Computed values

Q: What does r2SCAN give for Nd2Fe3CoSi4 (space group P4/nmm) (remark: 4f moments left out; the magnetic order is undecided)?
A: The magnetic moment per atom is 0.78 μB per atom.